{"formula": "atomic Cl adsorbed on Al-terminated RuAl(100)", "xc": "optB88-vdW//rev-vdW-DF2", "remark": "the same calculation in rev-vdW-DF2 missed its lab check on binding energies", "harmonic Gibbs free energy of adsorption at 10 Pa and 200 °C [eV]": -3.29, "harmonic Gibbs free energy of adsorption at 10 Pa and 300 °C [eV]": -3.09, "harmonic Gibbs free energy of adsorption at 10 Pa and 400 °C [eV]": -2.90}
{"formula": "adsorbed WF₅ on W(110)", "xc": "r²SCAN+rVV10//rev-vdW-DF2", "remark": "the same calculation in rev-vdW-DF2 missed its lab check on binding energies", "harmonic Gibbs free energy of adsorption at 10 Pa and 200 °C [eV]": -2.83, "harmonic Gibbs free energy of adsorption at 10 Pa and 300 °C [eV]": -2.52, "harmonic Gibbs free energy of adsorption at 10 Pa and 400 °C [eV]": -2.21}